DD-RSH-CAM run on MgZn3Se4 (space group P-43m), interstitial P, an ordered alloy (remark: the guest may have taken a host atom's site) finished: distance from the P atom to its nearest neighbour, Se (charge +3) = 2.26 Å